Q: What does r2SCAN meta-GGA give for Ge substituting for Al (GeAl) in Ga2AlAsSb2 (Cm, monoclinic) (on 1 of 6 sublattice sites) (remark: doubtful)?
A: The substitution energy is 1.3 eV.

Task: estimate the r2SCAN+rVV10 result for Cu substituting for Rh (CuRh) in Sc4Rh2CoZn (R-3m, rhombohedral) (on 1 of 8 sublattice sites).
Answer: substitution energy 1.4 eV